Simulation summary

At the HSE06 ΔSCF on r2SCAN geometries level, a Cl_{C}-Ga_{Si} pair in 4H-silicon carbide (P6₃mc) (4H polytype, charge -2, on the C site with 4 Si at 1.88 to 1.90 Å and the Si site with 4 C at 1.88 to 1.89 Å, atom: Ga with 3 C at 1.94 Å and 1 Cl at 2.30 Å, part of the defect) (remark: such values missed their lab check, which had only other elements) shows a core-level Ga 2p binding-energy shift (relative to Ga on Si's site at charge -1) of 0.71 eV.
According to HSE06 ΔSCF on r2SCAN geometries, a Ga atom (neighbours O at 1.92, 1.96 and 1.99 Å; H at 1.61 and 1.87 Å; nearest metal Ga at 3.02 Å; 1.61 Å from the defect) at an O vacancy holding two H (charge 0; as two H on metals; the missing O was bonded to 2 Ga and 1 Zn; nearest metals Ga at 1.7 Å, Ga at 1.9 Å, Zn at 2.0 Å, Ga at 3.0 Å and Ga at 3.2 Å) in amorphous oxide of Ga and Zn in the atomic ratio 5:1 (remark: not checked against measurements; a learned potential made the glass) has a core-level Ga 2p binding-energy shift (relative to its element's mean in the defect-free film) of 0.14 eV.